Within r2SCAN ΔSCF on r2SCAN+rVV10 geometries, a surface Ga atom (bonded to 3 N, and to Cl of the adsorbate; 1.6 Å below the adsorbate-free surface's top heavy atom) beside reacted HfCl4 (turned into Cl4FHf (with F from the slab, on F and Ga)) on GaN(10-10), with one F on each top Ga and one H on each top N (coverage 1.01 per nm²) (remark: its lab check passed, but had no case like this; other products may be lower) is found to have a Ga 2p3/2 BE shift from the substrate signal of 0.45 eV, a Ga 2p3/2 initial-state shift vs. the substrate line of 0.23 eV and a final-state contribution to the Ga 2p3/2 core-level shift relative to the substrate peak of 0.22 eV.